Simulation summary

C1 Cr1 N1 Nb1 in No. 156
functional: DFT (r2SCAN)
mean density of states in a window of roughly ±0.2 eV centred on E_F: 0.494 states/eV per atom
average Fermi velocity: 2.722 10⁵ m/s

SnSi3C4 in Amm2
functional: SevenNet-l3i5 (machine-learned potential)
V/N: 11.8 Å^3/atom

Cu1 K1 N2 V1 in No. 115
functional: DFT (LDA)
mean density of states in a window of roughly ±0.2 eV centred on E_F: 0.479 states/eV per atom
near-E_F spin polarization: -2.72 %
max. atomic spin moment m_s: 0.128 μ_B

Co1 Ge1 Ni1 Si1 in No. 31, (001) in-plane biaxial strain of -3.6%, no out-of-plane cell relaxation
functional: DFT-PBEsol
mean density of states in a window of roughly ±0.2 eV centred on E_F: 0.361 states/eV per atom

ordered Ta0.5Nb0.5N in No. 156
functional: DFT-PBE
V/N: 13.2 Å^3/atom

GaAlP2 in P-4m2
functional: DFT-PBE
incompressibility: 79 GPa

TaNbW2S8 in P1, -2% biaxial strain in the (100) plane
functional: vdW-DF2
remark: doubtful: the average over energy may be far from the value at the Fermi level itself, and can even change the other way
mean density of states in a window of roughly ±0.4 eV centred on E_F: 0.429 states/eV per atom

GaAl2As3 in P3m1
functional: DFT (r2SCAN)
calculated smallest direct gap: 1.602 eV